Crystal, Space group, Case, Method, Result
Rb₄AuS(0001) surface, R3̄m, -, the study of adsorption in HSE06+D4 (starting from r2SCAN+rVV10's structures), adsorption energy E_ads of CO calculated using HSE06 with the D4 dispersion correction -0.20 eV
orthorhombic MgSiN₂(010) surface, -, slab: large, the study of adsorption in HSE06+D4 (starting from r2SCAN+rVV10's structures), adsorption energy E_ads of CO calculated using HSE06 with the D4 dispersion correction -1.21 eV
Zr₅TaC₆(101̄) surface, C2/m, -, the study of adsorption in HSE06+D4 (starting from r2SCAN's structures), adsorption energy E_ads of CO calculated using HSE06 with the D4 dispersion correction -1.64 eV
AsSe₂(203̄) surface, C2, -, the study of adsorption in HSE06+D4 (starting from r2SCAN+rVV10's structures), adsorption energy E_ads of CO calculated using HSE06 with the D4 dispersion correction -0.23 eV
hexagonal perovskite-related Ba₇Nb₄MoO₂₀(0001) surface, -, slab: large, the study of adsorption in HSE06+D4 (starting from r2SCAN's structures), adsorption energy E_ads of CO calculated using HSE06 with the D4 dispersion correction -0.27 eV
Sr₃Ga₂As₄(101̄) surface, C2/c, -, the study of adsorption in HSE06+D4 (starting from r2SCAN's structures), adsorption energy E_ads of CO calculated using HSE06 with the D4 dispersion correction -0.44 eV
Ag₃SeF₂(010) surface, Immm, -, the study of adsorption in HSE06+D4 (starting from r2SCAN+rVV10's structures), adsorption energy E_ads of CO calculated using HSE06 with the D4 dispersion correction -0.40 eV
Li₂MgCdP₂(100) surface, P4̄m2, -, the study of adsorption in HSE06+D4 (starting from r2SCAN+rVV10's structures), adsorption energy E_ads of CO calculated using HSE06 with the D4 dispersion correction -0.41 eV
Zr₃N₂(011̄2) surface, R3̄c, slab: large, the study of adsorption in HSE06+D4 (starting from r2SCAN's structures), adsorption energy E_ads of CO calculated using HSE06 with the D4 dispersion correction -2.456 eV
SrSn₃Se₄(011̄5) surface, R3̄m, slab: large, the study of adsorption in HSE06+D4 (starting from r2SCAN's structures), adsorption energy E_ads of CO calculated using HSE06 with the D4 dispersion correction -0.39 eV
Bi₄HgSe₇(203̄) surface, C2/m, -, the study of adsorption in HSE06+D4 (starting from r2SCAN+rVV10's structures), adsorption energy E_ads of CO calculated using HSE06 with the D4 dispersion correction -0.30 eV
Rb₄Au₆Se₃S₂(101̄0) surface, P31m, -, the study of adsorption in HSE06+D4 (starting from r2SCAN+rVV10's structures), adsorption energy E_ads of CO calculated using HSE06 with the D4 dispersion correction -0.44 eV
CsI3, Pnma, (010) surface, the study of adsorption in HSE06+D4 (starting from r2SCAN+rVV10's structures), adsorption energy E_ads of CO calculated using HSE06 with the D4 dispersion correction -0.19 eV
TlTbTe2, R-3m, (0001) surface, the study of adsorption in HSE06+D4 (starting from r2SCAN+rVV10's structures), adsorption energy E_ads of CO calculated using HSE06 with the D4 dispersion correction -0.26 eV
GeSb4Se7, P-3m1, (0001) surface, the study of adsorption in HSE06+D4 (starting from r2SCAN+D4's structures), adsorption energy E_ads of CO calculated using HSE06 with the D4 dispersion correction -0.20 eV
CdMnI₄(100) surface, C2/m, -, the study of adsorption in HSE06+D4 (starting from r2SCAN's structures), adsorption energy E_ads of CO calculated using HSE06 with the D4 dispersion correction -0.09 eV
AgCd2InSe4, I-42m, (101) surface, the study of adsorption in HSE06+D4 (starting from r2SCAN+rVV10's structures), adsorption energy E_ads of CO calculated using HSE06 with the D4 dispersion correction -0.34 eV
Ba₆Mn₅O₁₆(010) surface, Cmce, -, the study of adsorption in HSE06+D4 (starting from r2SCAN+rVV10's structures), adsorption energy E_ads of CO calculated using HSE06 with the D4 dispersion correction -0.37 eV
Bi₄Sb₂S₉(112̄) surface, C2/c, -, the study of adsorption in HSE06+D4 (starting from r2SCAN+rVV10's structures), adsorption energy E_ads of CO calculated using HSE06 with the D4 dispersion correction -0.22 eV
MoPt(001) surface, Pmma, -, the study of adsorption in HSE06+D4 (starting from r2SCAN's structures), adsorption energy E_ads of CO calculated using HSE06 with the D4 dispersion correction -1.94 eV
GeTe₂(100) surface, I4̄2d, -, the study of adsorption in HSE06+D4 (starting from r2SCAN+rVV10's structures), adsorption energy E_ads of CO calculated using HSE06 with the D4 dispersion correction -0.21 eV
rutile GeO2, P42/mnm, (100) surface, the study of adsorption in HSE06+D4 (starting from r2SCAN's structures), adsorption energy E_ads of CO calculated using HSE06 with the D4 dispersion correction -0.43 eV
CuPt-ordered GaAlAs₂(112̄0) surface, -, -, the study of adsorption in HSE06+D4 (starting from r2SCAN's structures), adsorption energy E_ads of CO calculated using HSE06 with the D4 dispersion correction -0.70 eV
HfSiO4, I41/amd, (100) surface, the study of adsorption in HSE06+D4 (starting from r2SCAN's structures), adsorption energy E_ads of CO calculated using HSE06 with the D4 dispersion correction -0.55 eV; adsorption energy E_ads of H₂O calculated using HSE06 with the D4 dispersion correction -1.11 eV; HSE06-D4 relative adsorption energy ΔΔE_ads(CO − H₂O) 0.56 eV
Ag2HgGeSe3S, Cm, (010) surface, the study of adsorption in HSE06+D4 (starting from r2SCAN+rVV10's structures), adsorption energy E_ads of CO calculated using HSE06 with the D4 dispersion correction -0.44 eV
MgCd4Te5, I-4m2, (1110) surface, the study of adsorption in HSE06+D4 (starting from r2SCAN+rVV10's structures), adsorption energy E_ads of CO calculated using HSE06 with the D4 dispersion correction -0.51 eV
MgCd₂Te₃(010) surface, Cc, -, the study of adsorption in HSE06+D4 (starting from r2SCAN+rVV10's structures), adsorption energy E_ads of CO calculated using HSE06 with the D4 dispersion correction -0.52 eV
Ti₂MoZn(001) surface, P4/mmm, -, the study of adsorption in HSE06+D4 (starting from r2SCAN's structures), adsorption energy E_ads of CO calculated using HSE06 with the D4 dispersion correction -3.54 eV
CdSiN₂(010) surface, Pmc2₁, -, the study of adsorption in HSE06+D4 (starting from r2SCAN's structures), adsorption energy E_ads of CO calculated using HSE06 with the D4 dispersion correction -0.93 eV
luzonite Ga₃AlAs₄(100) surface, -, -, the study of adsorption in HSE06+D4 (starting from r2SCAN's structures), adsorption energy E_ads of CO calculated using HSE06 with the D4 dispersion correction -0.27 eV
tetragonal AgGaS₂(110) surface, -, -, the study of adsorption in HSE06+D4 (starting from r2SCAN's structures), adsorption energy E_ads of CO calculated using HSE06 with the D4 dispersion correction -0.39 eV
AgHC2O2, P21/c, "(101) surface, slab: large", the study of adsorption in HSE06+D4 (starting from r2SCAN+rVV10's structures), adsorption energy E_ads of CO calculated using HSE06 with the D4 dispersion correction -0.62 eV